HSE06 predicts that Be on Ga's site next to Sc on Ga's site in wurtzite GaN (P63mc) (net spin 1 μB at charge 0 and 0 μB at charge -1) (remark: such values missed their lab check) has an effective vibrational quantum ħΩ at charge 0 along the generalized coordinate Q between charge states 0 and -1 of 34 meV, a relaxation energy in charge state -1, from the equilibrium geometry of charge state 0 of 1.12 eV, an electron–phonon coupling strength (Huang–Rhys factor) in charge state -1, from the geometry of charge state 0 of 23, an effective vibrational quantum ħΩ at charge -1 along the generalized coordinate Q between charge states 0 and -1 of 45 meV and a PL band width W(0 K) for electron capture by the 0 state of 0.44 eV.

DD-r2SCAN predicts that a defect pair of La replacing Zr and Ti replacing Hf (La_Zr–Ti_Hf) in ordered Hf₀.₅Zr₀.₅O₂ (#7) (ordered alloy, ground-state structure in each charge state) (remark: not checked against measurements) has a defect relaxation volume in charge state -1 at E_F = E_VBM of 9.8 Å^3, a ΔV_rel (q = -1, E_F = E_C) of 7.7 Å^3, a formation energy shift per percent of tensile biaxial (001) strain, q = -1, at E_F = E_V of -183 meV/% and a strain coefficient of the formation energy for uniaxial stress along [100], tension positive, charge state q = -1, E_F = VBM of -30 meV/%.

PBEsol ΔSCF on HSE06 geometries predicts that a Ga atom (bonded to 3 As at 2.41 to 2.45 Å; 3.5 Å from the defect's centre; 2.9 Å into the In0.5Ga0.5As from the interface) at an As dangling bond (backed by one As, one Ga and one In) with O in place of the As (charge 0; 1.5 Å into the In0.5Ga0.5As from the interface) in a stack of Al₂O₃/In₀.₅Ga₀.₅As(001) stack (As-terminated substrate) (remark: atoms' shifts narrowly missed their lab check; one small model of the interface; the alloy is an ordered stand-in) has a Ga 2p BE shift vs. the same atom without the defect of 0.23 eV, a Ga 2p chemical shift due to initial-state effects, relative to the same atom in the defect-free system of 0.25 eV and a screening part of the defect-induced Ga 2p core-level shift (same atom, with vs. without the defect) of -0.02 eV.

HSE06 predicts that a defect pair of Ga replacing In and Mo replacing In (Ga_In–Mo_In) in bixbyite In₂O₃ (#206) (charge +2, spin 1/2, on the In site with 6 O at a mean 2.19 Å and the In site with 6 O at a mean 2.19 Å, about C1 symmetry, nucleus: In with 6 O at 2.12 to 2.29 Å, 3.38 Å from the atom with the most spin) (remark: the isotropic part lacks core polarization) has a principal ¹¹⁵In hyperfine coupling constant of smallest magnitude of 181 MHz, a principal ¹¹⁵In hyperfine coupling constant of intermediate magnitude of 181 MHz and a largest-magnitude principal value of the ¹¹⁵In hyperfine tensor of 195 MHz.

a mean-field microkinetic model on rev-vdW-DF2 (worse than guessing on published processes) gives thermal ALD of CuAl2 on Al/Cu-terminated θ-CuAl2(101) from [CuCl]3, then AlH(CH3)2 (doses: 10 Pa for 2 s then 100 Pa for 10 s, with 5 s purges) (remark: this model missed its lab check; growth may be false or begin too cold, as the functionals may put it too far downhill; growth from the precursor alone may be false; saturation is unsure, as dense layers rebuild the surface; unlimited, CVD-like growth from an endless supply of gas, off the film's composition; the amount may depend on the film's assumed reach; the co-reactant alone keeps depositing its own metal) a net number of Al atoms deposited per unit area per cycle at 100 °C of 560 atoms/nm², a net number of Cu atoms deposited per unit area per cycle at 100 °C of 97 atoms/nm², a net number of Al atoms deposited per unit area per cycle at 200 °C of 67000 atoms/nm², a net number of Cu atoms deposited per unit area per cycle at 200 °C of 95 atoms/nm², a net number of Al atoms deposited per unit area per cycle at 300 °C of 1.6e+06 atoms/nm² and a net number of Cu atoms deposited per unit area per cycle at 300 °C of 93 atoms/nm².

RPBE + harmonic transition-state theory on rescaled r2SCAN geometries and vibrations gives I migration by the interstitial mechanism in TiC (Fm-3m) (at rest I takes a site of C and pushes that atom out) (remark: not checked against measurements; the small cell strains the interstitial, raising its energy; the small cell strains the saddle, raising its energy; a lower path may have been missed; most of the impurity would be trapped at vacancies, so a measured diffusivity would be lower) a log10 of the diffusion coefficient in m²/s at 100 °C of -73.2, a log10 of the diffusion coefficient in m²/s at 400 °C of -43.4, a log10 of the diffusion coefficient in m²/s at 800 °C of -29.5, a diffusion activation energy Q (from the slope of the Arrhenius plot at 400 °C) of 4.96 eV and a log₁₀[D₀/(m² s⁻¹)] at 400 °C of -6.3.

PBEsol predicts that the band of the antisymmetric Hf-O stretch of O bonded to Hf and Zr (mixed with the Zr-O stretch of O bonded to Hf and Zr; antisymmetric Zr-O stretch of O bonded to Hf and three Zr; 2 modes per cell) at the reacting site after the step O-H* + O-HfCl3* → (O)2HfCl2* + HCl (earlier: HfCl4 binds at O-H and loses Cl as HCl) on hydroxylated (1̄11) face of monoclinic-phase ZrO₂ with bridge-bonded OH at an areal density of 4.5 nm⁻² (1.3 nm² surface cell) (remark: not checked against measurements; the product may have lower forms; less sure, as it couples to atoms that were held; rough, from few k-points) has a total in-plane IR intensity per cell (both components added) of 920 km/mol.

PBEsol on r2SCAN geometries gives K replacing Si (K_Si) in MoSi₂ (#139) (chemical-potential range limited by precipitation of the pure elements or by vacancies forming spontaneously, without other compounds as competing phases) (remark: not checked against measurements; may not be converged with the cell's size) a defect formation energy of dissolved K, Mo-rich chemical potentials, bulk K reference of 5.66 eV and a defect formation energy of dissolved K, Si-rich chemical potentials, bulk K reference of 6.56 eV.

r2SCAN+rVV10 predicts that the band of the symmetric C-H stretch of CH2 bonded to C and Mo (one mode per cell) at the reacting site after the step O-MoCl4* + AlEt3 → O-MoEtCl3* + AlEt2Cl (earlier: MoCl5 binds at O-H and loses Cl as HCl) on α-cristobalite SiO2(101) with 4.9 single silanols per nm² (1.6 nm² cell) (remark: the product may have lower forms) has a mean bond distance of the stretching bonds of 1.091 angstrom and a Cartesian interatomic force constant along the bond of 30.6 eV/Å².

harmonic transition-state theory on rev-vdW-DF2 gives the reaction SiHN(CH3)2* → SiN(CH3)2* + H* on Co/Si-terminated CoSi2(110) (remark: this method missed its lab check on barriers) a base-10 logarithm of the forward reaction rate constant in s⁻¹ at 200 °C of 11.6, a base-10 logarithm of the forward reaction rate constant in s⁻¹ at 300 °C of 11.8, a base-10 logarithm of the forward reaction rate constant in s⁻¹ at 400 °C of 12.0 and a log10 of the reverse rate constant in s⁻¹ at 300 °C, per site at unit coverages of 8.0.

r2SCAN ΔSCF on r2SCAN+rVV10 geometries gives a surface W atom (bonded to 10 W, and to C of the adsorbate; level with the adsorbate-free surface's top heavy atom; one of 4 alike) beside reacted CF3 (split into CF (on W) and 2 × F (on W)) on bare W(110) (coverage 0.88 per nm²) (remark: its lab check passed, but had no case like this; other products may be lower) a W 4f7/2 core-level binding energy (CLBE, Fermi-level reference, aligned to one measured peak) of 31.17 eV, a W 4f7/2 relative binding energy (substrate line set to zero) of -0.22 eV, a W 4f7/2 core-level shift excluding final-state screening, relative to the same line of the substrate of -0.14 eV and a final-state contribution to the W 4f7/2 core-level shift relative to the substrate peak of -0.08 eV.

r²SCAN gives Ar trapped at a vacancy of N in Ti2N (P42/mnm) (Ar next to 6 Ti) a q_Bader(Ar) of -0.90 e and a Bader atomic volume of argon of 15.0 Å^3.

r²SCAN gives Ta replacing Nb (Ta_Nb) in NbC (#225) (remark: not checked against measurements) a dissolution energy of Ta with elemental bulk Ta and Nb as reference states of -0.13 eV.

detailed balance with unit sticking on rev-vdW-DF2 gives Al(CH3CH(CH2)CH3)2Cp adsorbed on Al-terminated D023-ZrAl3(110) (remark: this method missed its lab check on binding energies; some starts fell apart, so it may be short-lived) a log10 k_des(200 °C) in s⁻¹ of 4.8, a log10 k_des(300 °C) in s⁻¹ of 7.2 and a log10 k_des(400 °C) in s⁻¹ of 8.9.

r2SCAN on HSE06 geometries gives a defect pair of Sc replacing Al and Y replacing Al (Sc_Al–Y_Al) in wurtzite AlN (charge -1, spin 1/2, about C1 symmetry, nucleus: N with 4 Al at 1.87 to 1.93 Å, 3.62 Å from the atom with the most spin) a local spin population from Voronoi analysis of 0.037 electrons.

LAK on r2SCAN geometries predicts that a Ga atom (neighbours O at 1.82, 1.84 and 1.89 Å; H at 1.58 Å; nearest metal Ga at 2.98 Å; 1.58 Å from the defect) at an O vacancy holding two H (charge +2; as one H on metal and a hydroxyl; the missing O was bonded to 2 In and 1 Ga; nearest metals Ga at 1.8 Å, In at 2.3 Å, In at 2.9 Å, In at 3.7 Å and Ga at 3.7 Å) in amorphous In-Ga oxide (In:Ga = 1:1) (remark: such values missed their lab check; a learned potential made the glass) has a quadrupole interaction constant C_Q of the ⁷¹Ga nucleus of -17.7 MHz and an EFG tensor asymmetry of 0.79.

HSE06 gives SH added to a Si dangling bond backed by two N and one O, near the interface between Si₄O₅N₂ and the (001) face of Si (d_int = 4.1 Å (in a-Si₄O₅N₂, from interface #1)) (remark: one site in one model) a net spin moment, q = 0 of 0.00 μ_B.

ωB97M-V/SMD//B3LYP-D4 with no outer waters predicts that the uncharged aqueous species [Zr(C₇H₃NO₄)(OH)₂(H₂O)₂] (pentagonal bipyramidal, singlet, ligand bound by 2 carboxyl O and 1 ring N; ligand, in any protonation state: dipicolinate) has a HOMO energy of -10.209 eV, a LUMO eigenvalue (state may have diffuse character) of -0.169 eV, a ΔE_solv (continuum model) of -177.2 kJ/mol and a net dipole moment of 8.26 D.

LAK on r2SCAN geometries predicts that an O atom (bonded to 1 In and 2 Ga; 3.74 Å from the defect) at an O vacancy (charge +2; the missing O was bonded to 3 Ga; nearest metals Ga at 2.4 Å, Ga at 2.7 Å, Ga at 2.9 Å, Ga at 3.3 Å and Ga at 3.5 Å) in amorphous In-Ga-Zn oxide (In:Ga:Zn = 1:4:1) (remark: such values missed their lab check; a learned potential made the glass) has a nuclear quadrupole coupling constant C_Q of ¹⁷O of 4.47 MHz.

RPBE//rev-vdW-DF2 predicts that the conversion of cyclo[C(CH₃)(SiCl)CHCHCHCH]* to cyclo[C(CH₃)(Si)CHCHCHCH]* plus Cl* on the (210)-oriented, Si-terminated HfSi slab (axes b < c < a) has a transition-state energy relative to the adsorbed reactant of 0.19 eV.

PBE0-D3(BJ)//ωB97X-D3(BJ) gives the product complex of the gas-phase ligand exchange WH3Cl3 + BH3 → WH4Cl2 + BH2Cl (singlet) (remark: not checked against measurements) an enthalpy minus the summed enthalpies of the isolated reactants, all at 298 K of -119.9 kJ/mol.

DD-r2SCAN predicts that a defect pair of Fe replacing Ga and Zr replacing Ga (Fe_Ga–Zr_Ga) in beta-Ga₂O₃ (lowest-energy configuration for each charge state) (remark: the supercell may bias an open shell's anisotropy; not checked against measurements) has a P_min (q = 0), lowest principal value of the elastic dipole tensor P_ij (P > 0 for expansion) of 15.1 eV, a second-largest principal component of the elastic dipole tensor for charge state 0 (positive if the defect expands the lattice) of 16.5 eV and a maximum eigenvalue of the elastic dipole tensor P_ij for q = 0 (positive = expansive) of 17.9 eV.

LC-ωPBE-D3(BJ)/SMD//B3LYP-D4 gives the acetic acid-assisted hydrolysis of the Si-N bond of Si(NH₂)₃-N(SiH₃)₂ (a cluster model of silicon nitride) in aqueous solution (with 3 extra explicit water molecules and 1 M etchant, via an associative route) (remark: this method missed its lab check; no saddle was found, so a constrained structure stands in for it) a Gibbs energy of activation Δ‡G for TS1 measured from the isolated reactants (formation of the Si-O bond, 25 °C) of 20.0 kJ/mol.

G0W0@ωB97X-D3(BJ)//ωB97X-D3(BJ) gives gaseous InMe2(iPr) (name: isopropyldimethylindium) (remark: not checked against measurements) a binding energy of the occupied level numbered 8 from the HOMO, degenerate sets counted once of 15.0 eV, a binding energy of the occupied level numbered 9 from the HOMO, degenerate sets counted once of 18.6 eV, a binding energy of the occupied level numbered 10 from the HOMO, degenerate sets counted once of 21.3 eV, a binding energy of the occupied level numbered 11 from the HOMO, degenerate sets counted once of 22.1 eV, a binding energy of the occupied level numbered 12 from the HOMO, degenerate sets counted once of 23.5 eV and a binding energy of the occupied level numbered 13 from the HOMO, degenerate sets counted once of 23.7 eV.

rev-vdW-DF2 on r2SCAN+rVV10 geometries gives Cu single atom on defective free-standing 1H-WSe₂ monolayer with one missing W atom (remark: not checked against measurements; assumes that the spin changes freely; leaving the opening costs more) a permeation barrier through the sheet from the upper side, relative to the adsorption site where the atom lands of 0.10 eV and an energy barrier for penetration through the sheet from below, measured from the landing site of 0.10 eV.

HSE06 ΔSCF on r2SCAN geometries gives a defect pair of Cl replacing C and Mg replacing Si (Cl_C–Mg_Si) in 4H-SiC (4H polytype, charge +1, on the C site with 4 Si at 1.89 Å and the Si site with 4 C at 1.89 to 1.90 Å, atom: Cl with 3 Si at 2.24 to 2.31 Å and 1 Mg at 2.33 Å, part of the defect) (remark: such values missed their lab check, which had only other elements) a ΔE_B(Cl 2p) relative to Cl_C (q = +3) of -0.91 eV.

RPBE on r2SCAN geometries gives vacancy-mediated migration of Os in Re (#194) (on the Re sublattice, in a pair with one Re vacancy) (remark: the same calculation in r2SCAN missed its lab check on differences between solutes) an activation energy of diffusion with equilibrium vacancies of 5.21 eV and an activation energy of diffusion at a fixed vacancy concentration of 2.08 eV.

HSE06 on r2SCAN geometries predicts that 4H-SiC (P63mc) with a substitutional Te concentration of 3.0×10²¹/cm³ (6.25% of Si lattice sites) (periodic supercell, dopant charge state q = 0, k site next to 4 C, undoped r2SCAN cell parameters, site point group C_s, SOC not included) (remark: not checked against measurements; its carriers are neither clearly free nor bound) has a computed average in-gap impurity band energy relative to the VBM of 2.31 eV, a computed lower edge of the in-gap impurity band relative to the VBM of 1.32 eV, a computed upper edge of the in-gap impurity band relative to the VBM of 2.81 eV, a proportion of in-gap impurity band states occupied by electrons of 94 %, a Te-projected weight of the in-gap impurity band of 35 % and a proportion of the impurity-induced gap states on the tellurium atom's nearest neighbours of 35 %.

RPBE gives interstitial B next to a vacancy of Sc in Al3Sc (Pm-3m) (remark: not checked against measurements) a formation energy relative to the most stable B site in the extreme Al-rich limit, where a native defect has zero formation energy of 0.09 eV, a formation energy relative to the most stable B site in the extreme Sc-rich limit, where a native defect has zero formation energy of 2.32 eV and a relative formation energy of B (most stable site = 0) at chemical potentials midway between the two limits of 1.21 eV.

G0W0@ωB97X-D3(BJ)//ωB97X-D3(BJ) gives gaseous SiF4(NMe3) (name: tetrafluoro(trimethylamine)silicon) (remark: not checked against measurements) a binding energy of the occupied level numbered 13 from the HOMO, degenerate sets counted once of 21.3 eV, a binding energy of the occupied level numbered 14 from the HOMO, degenerate sets counted once of 24.1 eV, a binding energy of the occupied level numbered 15 from the HOMO, degenerate sets counted once of 30.1 eV, a binding energy of the occupied level numbered 16 from the HOMO, degenerate sets counted once of 36.0 eV and a binding energy of the occupied level numbered 17 from the HOMO, degenerate sets counted once of 37.2 eV.

r2SCAN on r2SCAN+rVV10 geometries gives the reaction Ta-O + HCl → Ta-Cl + H-O of one molecule with one Ta-O bond in glassy Ta₂O₅ (one bond selected for low E_TS, r = 2.01 Å, CN(attacked Ta) = 5 O, CN(leaving O) = 3 Ta, θ(Ta–O–Ta) = 100° and 141° relative to the bond) (remark: not checked against measurements; a learned potential made the glass; the search is unsure in glasses with a metal) an initial-state energy (molecule next to the bond) referenced to the free gas and the bare glass of 0.41 eV.

PBEsol on r2SCAN geometries gives solute Mo atoms in RhSi (#62) (chemical-potential range limited by precipitation of the pure elements or by vacancies forming spontaneously, without other compounds as competing phases) (remark: not checked against measurements) an equilibrium interstitial diffusion activation energy Q in the Rh-rich limit, measured from its lowest-energy site of 3.29 eV and an equilibrium interstitial diffusion activation energy Q in the Si-rich limit, measured from its lowest-energy site of 5.06 eV.